Computed values

| Crystal | Space group | Case | Theory | Remark | Result |
|---|---|---|---|---|---|
| β-silicon nitride | P6_3/m, hexagonal | pair made of carbon replacing nitrogen and carbon replacing nitrogen, charge 0, on the N site with 3 Si at 1.73 Å, atom: N with 3 Si at 1.70 to 1.72 Å, 2.8 Å from the defect | DFT-r2SCAN | - | N Bader charge q (ground state) -2.31 e; change in N Bader charge relative to the perfect crystal 0.00 e |
| silanol-terminated SiO2 (α-cristobalite, (101) face) with 4.9 single ≡Si–OH sites per nm² | - | N atom (in C6H18HfMgN3O; bonded to 2 C, Hf and Mg) of the adsorbed product of the step Mg-O-H* + Hf(NMe2)4 → Mg-O-Hf(NMe2)3* + HNMe2 (earlier: MgCp2 binds at O-H and loses Cp as CpH, then H2O replaces the grafted group's Cp with OH, releasing CpH), coverage = 0.61/nm2 | r²SCAN on r²SCAN+rVV10 geometries | the product may have lower forms | ground-state QTAIM charge of N -1.36 e; Bader charge of N with the core hole (hole charge included) -1.24 e; screening electrons gained by the adsorbate with the core hole (Bader count, which overstates charge transfer) 0.06 |